First-principles data

Q: What does HSE06@PBE give for MoW2O9 (Cmmm) (+0.75% (001) biaxial strain)?
A: The theoretical band gap E_g is 1.82 eV.

Q: What does revTPSS give for beta-AlCo (at a pressure of 2.5 GPa)?
A: The density of electronic states g(E) within roughly 0.2 eV on either side of the Fermi level is 0.364 states/eV per atom.

Task: estimate the GGA-PBE result for CdRbF3 (Pm-3m).
Answer: E_form -2.44 eV atom⁻¹

Task: estimate the rVV10 result for Ni11Ge2Te4 (P4mm) (at 8 GPa).
Answer: a-axis length 3.665 Å, c-axis lattice parameter 18.61 Å, mass density 8.644 g/cm³, mean nearest-neighbour distance 2.498 Å, shortest center-to-vertex distance in the Ni coordination polyhedron 2.486 Å and first-shell Ni bond distance (max.) 2.638 Å